Simulation summary

According to r2SCAN+D3(BJ)-ATM, NaAlPoTe [Ima2, No. 46] has an average volume per atom of 29.8 Å³ per atom.